{"compound": "TaMo3N4", "space_group": "P-3m1", "method": "MACE-MPA-0 (machine-learned potential)", "c44 [GPa]": 167.6, "Voigt-Reuss-Hill Poisson ratio ν_VRH": 0.305, "polycrystalline longitudinal elastic wave velocity v_l [km/s]": 7.930, "S-wave velocity of the polycrystalline material [km/s]": 4.197, "θ_D from the mean sound velocity [K]": 643.9}
{"compound": "PbSc2TiO6", "space_group": "R32", "system": "at 3 GPa", "method": "rVV10", "average volume per atom [A^3/atom]": 12.7}